Simulation summary

- a-InGaZnO4 cooled at a rate of 3 × 10¹² K/s, O atom (bonded to 2 In, 1 Ga and 1 Zn; 2.96 Å from the defect) at an O vacancy with one H 2.3 Å away (charge -1; as H on metal; the missing O was bonded to 2 In and 1 Ga; the metals nearest to the vacant site are Ga at 1.4 Å, In at 1.8 Å, In at 2.2 Å, Ga at 3.3 Å and Zn at 3.5 Å): LAK on r2SCAN geometries (remark: such values missed their lab check; a learned potential made the glass; metals trap two of the electrons, and in HSE06 such forms are almost never as stable as charge +1) ¹⁷O quadrupolar coupling constant C_Q -2.38 MHz
- amorphous oxide with a metal composition of In:Ga:Zn = 1:2:1, O atom (bonded to 3 In and 1 Ga; 2.67 Å from the defect) at interstitial H (charge -1; as H on metal; nearest metals Ga at 1.6 Å, Ga at 2.7 Å, Zn at 2.7 Å, Zn at 3.0 Å and Zn at 3.3 Å): HSE06 on r2SCAN geometries (remark: such values missed their lab check; a learned potential made the glass; usually not the lowest form at this charge) ¹⁷O quadrupolar coupling constant C_Q 2.96 MHz